First-principles data

Q: What does HSE06 (relaxed in HSE06) give for N on O's site in amorphous In-Ga-Zn oxide (In:Ga:Zn = 4:2:3) (mean over sites) (remark: a learned potential made the glass; not checked against measurements, and a related check on crystals missed)?
A: The effective correlation energy U_eff is 0.01 eV.